First-principles data

formula; symmetry; case; theory; result
CBr3F3Ge; C2/m; at 1 GPa; optB88-vdW; calculated Eg (direct) 3.244 eV
Cs2USe4; I4/mmm; -; HSE06; formation energy -1.34 eV atom⁻¹